Computed values

Formula	Symmetry	Method	Remark	Formation energy from the elements [eV per atom]	experiment
Zn6S5Se	P3m1	PET-MAD-S 1.6+D3(BJ) (machine-learned potential)	-	-1.02	-
Si5C4Ge	P3m1	DFT-r2SCAN	-	-0.04	-
ZnPbTe₂	R3̄m, rhombohedral	DFT-PBEsol	-	-0.24	-
InAuO₂	P6₃/mmc, hexagonal	DFT-r2SCAN	doubtful: it includes the strain energy of another functional's geometry	-1.20	-
defect stannite zinc gallium sulfide	-	PBE+D3(BJ)	-	-0.82	-
Cd₂PCl	P3m1, trigonal	DFT-r2SCAN	-	-0.48	-
BiMgKH₆	P3m1, trigonal	DFT-PBEsol	-	0.11	-
Ta2Si4C3Ge3	P3m1	PET-MAD-S 1.6 (machine-learned potential)	doubtful: it includes the strain energy of another functional's geometry	0.32	-
In₈NiAu	C222, orthorhombic	WC	doubtful: it includes the strain energy of another functional's geometry	-0.08	-
VTi₂C₂N	I4mm, tetragonal	DFT-PBEsol	-	-1.13	-
AlGaIn₂P₄	R3m, rhombohedral	SevenNet-0+D3(BJ) (machine-learned potential)	-	-0.31	-
TaFeSn₂O₆	P4/mmm, tetragonal	DFT-PBE	not the ground state	-1.68	-
FeSi-type ruthenium monosilicide	P2₁3, cubic	DFT (LDA)	-	-0.67	RuSi (phase not stated): formation enthalpy = -84.5 kJ/mol (298 K)
CoPtKF₅	Imma, orthorhombic	PBE+U	-	-2.18	-
Ca2CuFeO4	P4/mmm	DFT-PBEsol	-	-1.92	-
Nb₅Te₄	I4/m, tetragonal	MACE-MPA-0 (machine-learned potential)	-	-0.40	-
ZrHfSrBaO₆	F4̄3m, cubic	DFT-PBEsol	-	-3.43	-
PbCdSe2	Cm	PET-OMAD-S (machine-learned potential)	doubtful: it includes the strain energy of another functional's geometry	-0.37	-
AuIrNdSi₃	P6̄m2, hexagonal	MACE-MPA-0 (machine-learned potential)	-	-0.42	-
magnesium silicon diphosphide	Pna2₁, orthorhombic	revTPSS	doubtful: it includes the strain energy of another functional's geometry	-0.45	-
Ag₂IBr	P4/nmm, tetragonal	PBE+D3	-	-0.48	-
CsGeI3	Pnma	r2SCAN+rVV10	doubtful: it includes the strain energy of another functional's geometry	-1.16	-
Mo₂WNbS₈	Pmm2, orthorhombic	DFT (LDA)	doubtful: it includes the strain energy of another functional's geometry	-1.11	-
ZrSiC2	R3m	PET-OMAD-S+D3(BJ) (machine-learned potential)	-	0.04	-
NiCo₂Fe₃	Cmmm, orthorhombic	DFT-PBE	-	-0.02	-
MgSnGe₂N₄	Cm, monoclinic	vdW-DF	doubtful: it includes the strain energy of another functional's geometry	-0.05	-
WSTe	P-6m2	DFT (LDA)	-	-0.50	-
W₂Ti₂CN	I4̄m2, tetragonal	DFT-r2SCAN	-	-0.56	-
Mo₅TiN₆	C2/m, monoclinic	DFT-PBEsol	-	-0.85	-
rhenium ditelluride	P6₃/mmc, hexagonal	rev-vdW-DF2	doubtful	0.21	-
bismuth(III) iodide	P3̄1m, trigonal	PBE+D3(BJ)	-	-0.78	BiI3 (R-3): formation enthalpy = -151 kJ/mol, or -0.391 eV/atom (298 K)
Ru₃MoZr₂Si₃	Amm2, orthorhombic	DFT (LDA)	-	-0.78	-